A Cl substitutional on B in AlB2-type yttrium diboride (space group #191) (1 in 16) was studied in DFT (LDA) (remark: doubtful: it includes the strain energy of another functional's geometry), where its substitutional energy equals 0.3 eV. An As substitutional on Sb (3-fold site) in stibnite antimony trisulfide (1 in 16) was studied in HSE06+D3(BJ), where its calculated largest energy gap near the Fermi level equals 1.663 eV and its calculated E_gap (HOMO-LUMO) equals 1.663 eV. In the lab, undoped Sb2S3 (orthorhombic, Pnma) shows a band gap of 1.7 eV (300 K). Within DFT (r2SCAN), the (010) surface of Hf2ZrIn3 intermetallic (space group #65) (19.7 Å film) is found to have an average nearest-neighbor distance of 3.095 Å, a film thickness measured between the outermost atomic centers of 17.86 Å and a minimum nearest-neighbour distance of 3.062 Å. Within r2SCAN+rVV10, ordered Hf0.25Ti0.75O2 (space group #8) is found to have a calculated largest energy gap near the Fermi level of 2.667 eV and a calculated E_gap (HOMO-LUMO) of 2.667 eV. Within DFT (r2SCAN), a neutral vacancy on the Pd sublattice (site 1 of 5) in Pd12Sn3Bi intermetallic (space group #123) (32-atom cell, from the pure elements) is found to have a ΔE_f of 1.3 eV. A Na substitutional on As in rhombohedral arsenic telluride (1 in 14) was studied in r2SCAN+D3(BJ), where its cell parameter a equals 4.061 Å, its average bond length at the dopant site (6 nearest neighbors) equals 3.083 Å and its change in average atomic volume equals 1.288 %. Within HISS, the (010) surface of Tl2HgSe2 (thallium mercury selenide) (space group #55) (17.1 Å film) is found to have a CBM depth below vacuum of 4.3 eV. Within HSE12s, the (101) surface of SrY4In5 intermetallic (space group #123) (11.1 Å film) is found to have a work function of 3.3 eV.